aqueous cleavage of the Si-Si bond of SiH(OSiH3)(SiH3)-SiH3 (a cluster model of silicon's native oxide) by water (helped by H3PO4), 3 further explicit waters, etchant at 1 mol/L, associative path | ωB97M-V/C-PCM//B3LYP-D4 (remark: this method missed its lab check) | Δ‡G at 25 °C (greatest increase from the reactants or any preceding local minimum): 134.1 kJ/mol | log10 of the reaction rate per bond in 1/s from the Eyring equation at 25 °C with 1 M etchant: -10.7